Simulation summary

1. MnFeNi2 (#47): DFT-PBEsol longest distance from Fe to its first shell of neighbours 2.479 Å
2. KFeTe2 (#15), (010) biaxial strain, ε = -1.5%: DFT-PBE longest distance from Fe to its first shell of neighbours 2.548 Å, strain normal to the (010) plane 1.109 %
3. Fe2GeSi (#4), under an applied pressure of 3 GPa: DFT-PBE longest distance from Fe to its first shell of neighbours 2.831 Å, change in volume -1.567 %
4. Fe6Co2PtNi3 (Pm), -1.2% biaxial strain in the (001) plane: DFT-PBE longest distance from Fe to its first shell of neighbours 2.730 Å, strain normal to the (001) plane 1.683 %
5. Fe3NiB2 (#42), -3% [001] uniaxial strain: DFT-PBEsol longest distance from Fe to its first shell of neighbours 2.676 Å, mean transverse strain 0.983 %
6. MnFe2Ni3 (#12), (100) biaxial strain, ε = -1%: DFT-PBEsol longest distance from Fe to its first shell of neighbours 2.533 Å, strain normal to the (100) plane 0.960 %
7. Fe3CoPdNi7 (#25), (001) biaxial strain, ε = -0.75%: DFT-PBEsol longest distance from Fe to its first shell of neighbours 2.587 Å, strain normal to the (001) plane 0.887 %
8. WFe (#65), -2% [001] uniaxial strain: DFT-PBEsol longest distance from Fe to its first shell of neighbours 3.164 Å, mean transverse strain 0.568 %
9. FeGe2 (Fmmm), at 20 GPa: DFT-PBEsol longest distance from Fe to its first shell of neighbours 2.431 Å, change in volume -9.776 %
10. Ba4FeNiO8 (#7), (001) biaxial strain, ε = +2.25%: DFT-PBE longest distance from Fe to its first shell of neighbours 1.805 Å, strain normal to the (001) plane -2.567 %
11. CoFe2 (Fmmm), -3% biaxial strain in the (001) plane: DFT-PBE longest distance from Fe to its first shell of neighbours 2.488 Å, strain normal to the (001) plane 2.044 %
12. Fe2Co3Ni3 (#47), +2.4% [100] uniaxial strain: DFT-PBE longest distance from Fe to its first shell of neighbours 2.531 Å, mean transverse strain -0.877 %